Computed values

formula & system & theory & remark & result \\
\hline
gaseous Ta(CH3)3ClI & - & ωB97X-D3(BJ) & - & dipole moment 0.22 D \\
gaseous W(OSiH3)Cl4 & - & ωB97X-D3(BJ) & - & dipole moment 3.42 D \\
gaseous Sn(SiCl3)Cl & - & ωB97X-D3(BJ) & - & dipole moment 3.10 D \\
gaseous Al(CH3)2(PH2) & - & ωB97X-D3(BJ) & - & dipole moment 1.58 D \\
gaseous Co((CH3)3CNH)Cl & - & ωB97X-D3(BJ) & - & dipole moment 4.58 D \\
gaseous TiCl4(thf) & name: tetrachloro(tetrahydrofuran)titanium & ωB97M-V without VV10//ωB97X-D3(BJ) & - & dipole moment 6.12 D \\
gaseous TeMe(NHtBu) & name: (tert-butylamido)(methyl)tellurium & ωB97M-V without VV10//ωB97X-D3(BJ) & - & dipole moment 0.65 D \\
gaseous Mg(SiMe3)Cl & name: chloro(trimethylsilyl)magnesium & ωB97M-V without VV10//ωB97X-D3(BJ) & - & dipole moment 2.99 D \\
gaseous RuO(OOH)F3 & - & ωB97X-D3(BJ) & - & dipole moment 2.20 D \\
gaseous Lu(C12H22NO2)3 (C12H22NO2 has SMILES CCC(C=C([O-])C(C)(C)C)=NCCOC) & from the solid, SG P21/c, 4 formula units in the primitive cell, packing transferred from the Er analogue (hypothetical) & rev-vdW-DF2 & - & dipole moment 3.78 D; mean Lu-O bond length 2.237 Å; mean Lu-N bond length 2.427 Å \\
gaseous RuHF(CO)3 & - & ωB97X-D3(BJ) & - & dipole moment 2.55 D \\
gaseous IrH(acac)(PH2)(CO)2 & acac: acetylacetonate & ωB97X-D3(BJ) & - & dipole moment 2.88 D \\
gaseous Co(CF3)(CO)4 & name: tetracarbonyl(trifluoromethyl)cobalt & ωB97M-V without VV10//ωB97X-D3(BJ) & - & dipole moment 3.53 D \\
gaseous TiH3Cp & - & ωB97X-D3(BJ) & - & dipole moment 2.20 D \\
an isolated pair of neutral La and Pb atoms & lowest electronic state found, positive if the Pb end is positive & scalar-relativistic r2SCAN & - & dipole moment (0.9 Å apart) 0.44 D; dipole moment (1 Å apart) -1.50 D; dipole moment (1.1 Å apart) -2.43 D; dipole moment (1.2 Å apart) -3.90 D; dipole moment (1.3 Å apart) -5.29 D; dipole moment (1.4 Å apart) -6.06 D \\
gaseous Ir(C2H5)CpI & - & ωB97X-D3(BJ) & - & dipole moment 5.85 D \\
gaseous GeH3SiCl3 & - & ωB97X-D3(BJ) & - & dipole moment 1.50 D \\
gaseous PtH(CH3O)(CH3)2(CO)2 & - & ωB97X-D3(BJ) & - & dipole moment 2.98 D \\
gaseous Ni(thd)2(C7H18N2) (C7H18N2 has SMILES CN(C)CCCN(C)C) & from the crystal with space group P21/c, 4 formula units per primitive cell, an ordered model of a disordered crystal & rev-vdW-DF2 & - & dipole moment 2.68 D; mean Ni-O bond length 2.008 Å; mean Ni-N bond length 2.226 Å \\
gaseous LaPhCl2 & name: dichloro(phenyl)lanthanum & ωB97M-V without VV10//ωB97X-D3(BJ) & - & dipole moment 4.49 D \\
gaseous Ti(CH3)2CpI & - & ωB97X-D3(BJ) & - & dipole moment 3.32 D \\
gaseous RuH(CH2CHCHCH2)(CH3O)(CO)2 & - & ωB97X-D3(BJ) & a species has a lower, rearranged form & dipole moment 3.58 D \\